Computed values

Ba2Fe2GeO7 (P21) | r2SCAN+U | density 4.83 g/cm3 | signed distance to the hull of all other phases (positive above) 1 meV per atom
Cu3Mo2O9 (P-1) | r2SCAN+U | density 4.66 g/cm3 | signed distance to the hull of all other phases (positive above) 5 meV per atom
Hf3C2N (I4/mmm) | r²SCAN | density 13.02 g/cm3 | signed distance to the hull of all other phases (positive above) 16 meV per atom | cohesive energy of the solid 7.93 eV/atom | total density of states (TDOS) at EF 0.18 per eV per atom
Mn5Ti3Ge2O20 (P2/c) | r2SCAN+U | density 5.16 g/cm3 | signed distance to the hull of all other phases (positive above) 28 meV per atom
SrPd4Cu5Zn4 (I4/mcm) | r²SCAN | density 8.52 g/cm3 | signed distance to the hull of all other phases (positive above) 46 meV per atom | cohesive energy of the solid 3.46 eV/atom | total density of states (TDOS) at EF 0.29 per eV per atom
Ti2PN (P6_3/mmc) | r²SCAN | density 4.82 g/cm3 | signed distance to the hull of all other phases (positive above) 58 meV per atom | cohesive energy of the solid 5.95 eV/atom | total density of states (TDOS) at EF 0.21 per eV per atom
ZnBiSb (P4_12_12) | r²SCAN | density 6.60 g/cm3 | signed distance to the hull of all other phases (positive above) 53 meV per atom | cohesive energy of the solid 2.10 eV/atom
FeF3 (P6322) | r2SCAN+U | density 3.98 g/cm3 | signed distance to the hull of all other phases (positive above) 18 meV per atom; vs measured: FeF3 (D0_12, R-3c): density = 3.52 g/cm³
TmAgSn (F-43m) | r2SCAN+rVV10 | density 9.14 g/cm3 | signed distance to the hull of all other phases (positive above) 41 meV per atom | total density of states (TDOS) at EF 0.12 per eV per atom
Pb2Hf7O16 (R-3) | r²SCAN | density 10.07 g/cm3 | signed distance to the hull of all other phases (positive above) 23 meV per atom | cohesive energy of the solid 7.19 eV/atom
Mn2NH (I-42d) | r²SCAN | density 4.88 g/cm3 | cohesive energy of the solid 3.69 eV/atom | total density of states (TDOS) at EF 0.018 per eV per atom
Rh6VO4(PO4)5 (Imm2) | r²SCAN | density 4.46 g/cm3 | signed distance to the hull of all other phases (positive above) 7 meV per atom | cohesive energy of the solid 5.14 eV/atom